{"formula": "the reaction RuCl4* → RuCl3* + Cl* on Ru/Si-terminated CsCl-type RuSi(110) precovered with 14.4 Si per nm²", "case": "0.97 nm² cell", "xc": "optB88-vdW//rev-vdW-DF2", "remark": "the same calculation in rev-vdW-DF2 missed its lab check on clean surfaces' barriers; no saddle was found on the path; further bonds break past the saddle; it binds differently on the clean surface", "shift in the gas-referenced energy maximum of the proposed path relative to the clean surface [eV]": 2.61}
{"formula": "the reaction AlCl3* → AlCl2* + Cl* on Al-terminated Al3Ta(110) precovered with 8.6 CH3 per nm²", "case": "1.4 nm² cell", "xc": "r²SCAN+rVV10//rev-vdW-DF2", "remark": "the same calculation in rev-vdW-DF2 missed its lab check on clean surfaces' barriers; the layer has a lower arrangement that the search missed; no saddle was found on the path; it binds differently on the clean surface", "shift in the gas-referenced energy maximum of the proposed path relative to the clean surface [eV]": 2.43}
{"formula": "the reaction AlH(CH3)2* → Al(CH3)2* + H* on Al/Ir-terminated IrAl(110) precovered with 3.9 Al per nm²", "case": "1.02 nm² cell", "xc": "RPBE//rev-vdW-DF2", "remark": "the clean surface was searched harder than the layer; no saddle was found on the path; the clean surface's value is doubtful", "shift in the gas-referenced energy maximum of the proposed path relative to the clean surface [eV]": 0.49}
{"formula": "the reaction MoBr4* → MoBr3* + Br* on Mo(110) precovered with 23.2 B per nm²", "case": "1.12 nm² cell", "xc": "RPBE//rev-vdW-DF2", "remark": "the clean surface's value is doubtful; no saddle was found on the path", "shift in the gas-referenced energy maximum of the proposed path relative to the clean surface [eV]": 4.39}